Compound & Symmetry & Case & Method & Remark & Result \\
\hline
4H-silicon carbide & P6₃mc & Sc–F complex (Sc_Si–Fᵢ), in its lowest form at each charge & DD-r²SCAN & not checked against measurements & lowest principal value of the elastic dipole (positive if it expands the crystal) (charge 0) 24.9 eV; middle principal value of the elastic dipole (positive if it expands the crystal) (charge 0) 25.1 eV; highest principal value of the elastic dipole (positive if it expands the crystal) (charge 0) 36.4 eV \\
wurtzite gallium nitride & - & P–P complex (P_N–P_N), charge +1, spin 1/2, about Cs symmetry, nucleus: Ga with 3 N at 1.92 Å and 1 P at 2.29 Å, 2.29 Å from the atom with the most spin, mean of 2 alike & r²SCAN on HSE06 geometries & this charge is never the stable one; the isotropic part lacks core polarization; in a test radical the isotropic part was over 25% off the all-electron value & isotropic ⁶⁹Ga hyperfine coupling a 37.5 MHz; axial ⁶⁹Ga hyperfine coupling b (A∥ = a + 2b) 21.8 MHz \\
amorphous Ga-Zn oxide (Ga:Zn = 2:1) & - & O atom (bonded to 2 Ga and 2 Zn; to 2 Ga and 1 Zn without the defect; 3.26 Å from the defect) at interstitial H (charge +1; as a hydroxyl; nearest metals Ga at 2.3 Å, Zn at 2.6 Å, Zn at 2.6 Å, Ga at 3.0 Å and Zn at 3.3 Å) & HSE06 on r²SCAN geometries & such values missed their lab check; a learned potential made the glass & quadrupole coupling C_Q of ¹⁷O -3.21 MHz \\
Pt(CH3)3Cp adsorbed on Si-terminated PtSi(011) (axes b < a < c) precovered with 15.8 Si per nm² & - & 1.58 nm² cell & RPBE//rev-vdW-DF2 & the same calculation in rev-vdW-DF2 missed its lab check on clean surfaces; the search may have missed a lower arrangement of the layer; it binds differently on the clean surface & change in adsorption energy from the clean surface (positive if weaker) 0.28 eV \\
interstitial H in a non-crystalline In-Si-Zn mixed oxide (In:Si:Zn = 3:1:2 by moles of metal) & - & - & HSE06 (relaxed in HSE06) & a learned potential made the glass; not checked against measurements; leaves out levels buried in the valence band; some of its traps are shallow in r2SCAN, and may ionise in a larger cell & standard deviation over sites of the filled Kohn-Sham defect level (charge -1, as a hydroxyl beside two trapped electrons) 0.38 eV \\
w-aluminum nitride & - & Be–vacancy complex (Be_Al–V_N), net spin 1 μB at charge +1 and 0 μB at charge 0 & HISS & such values missed their lab check & vertical emission energy if radiative (electron capture at charge +1) 3.03 eV; vertical photoionization energy (electron release from charge 0) 5.52 eV; vertical emission energy if radiative (hole capture at charge 0) 1.10 eV; vertical photoionization energy (hole release from charge +1) 3.59 eV \\
an extra Br atom in amorphous Ru50Ta50 & - & in one cell, at the most stable site, with nearby atoms Ru 2.43, Ru 2.49, Ta 2.50, Ru 2.63, Ta 2.65, Ta 2.72, Ta 3.20 Å away, without zero-point energy & r²SCAN & not checked against measurements; a most stable site has a host atom moved to another place, and a lower one may have been missed; a learned potential made the glass & solution energy at the most stable site (per atom, from Br2 gas) 1.58 eV \\
Ru replacing Cu at the Σ5 [001](310) symmetrical tilt boundary of fcc Cu & - & one Ru atom per 0.20 nm² of boundary, pulled along its normal at 0 K with the lateral lattice held, 40-site bicrystal 3.6 Å across at its narrowest with boundaries 12 Å apart, strain counted from the clean bicrystal's length, tension positive & r²SCAN & - & normal stress (at 16.5% strain) 18.4 GPa; normal stress (at 17.25% strain) 18.7 GPa; normal stress (at 18% strain) 14.3 GPa \\
amorphous Si₃N₄ at surface coverages of 4.3 nm⁻² for NH₂ and 4.3 nm⁻² for NH & - & band of the antisymmetric N-H stretch of hydrogen-bonded NH2 bonded to Si (one mode per cell) at the reacting site after the step N-H* + Hf(NMe2)4 → N-Hf(NMe2)3* + HNMe2, 1.2 nm² cell & GGA-PBEsol & not checked against measurements; one small patch, and a learned potential made the glass; the product may have lower forms & infrared intensity (per cell, field normal to the surface) 1.6 km/mol \\
α-Al2O3 & R-3c & N on O's site next to Zr on Al's site, in its lowest form at each charge & r²SCAN & the supercell may bias an open shell's anisotropy; not checked against measurements & lowest principal value of the elastic dipole (positive if it expands the crystal) (charge +1, Fermi level at the valence band top) 16.8 eV; middle principal value of the elastic dipole (positive if it expands the crystal) (charge +1, Fermi level at the valence band top) 19.8 eV; highest principal value of the elastic dipole (positive if it expands the crystal) (charge +1, Fermi level at the valence band top) 23.7 eV \\
Si(100)-(2×1), with one OH and one H on each dimer, and every OH on the same side of the row & - & C atom (in a molecule with no bond to the surface; bonded to 2 N) of intact adsorbed 1,3-dimethylimidazol-2-ylidene, coverage 0.85 per nm² & r²SCAN+rVV10 & the surface is metastable, as it has a lower form; at best metastable, as a reacted form is lower & bond length C-N 1.36 Å; height above the adsorbate-free surface's top heavy atom 1.9 Å \\
SiO₂(101) surface (α-cristobalite) bearing 4.9 OH/nm² as single silanols & - & reaction O-SiH2(NEt2)* + OH → O-SiH(NEt2)(OH)* + H (ligand's substitution by a radical; following O-H* + SiH2(NEt2)2 → O-SiH2(NEt2)* + HNEt2; the grafted Si is bonded to one O of the surface), 1.63 nm² cell & RPBE//r²SCAN+rVV10 & not checked against measurements & reaction energy (from the separated reactants to the separated products) -1.54 eV; reaction energy (from the separated reactants to the adsorbed products, before desorption) -1.46 eV \\